| compound | case | method | remark | surface density of contacts between the film's Nb and the electrode's Pt [per nm²] | shortest Nb(film)–Pt(electrode) distance [Å] | mean interfacial bond length between film Nb and electrode Pt [Å] |
|---|---|---|---|---|---|---|
| a shorted capacitor of tetragonal (P4mm) BaTiO3 (001) between Pt(001) electrodes | 17 cation planes thick, ending in TiO2, fcc Pt strained to fit the film, abrupt single-domain model, with Nb in place of all the outermost cations at its top interface, polarized toward the top interface, reached by spontaneous reversal from the opposite polarity, at the interface that the polarization points toward | r2SCAN+rVV10 | not checked against measurements | 6.4 | 2.41 | 2.41 |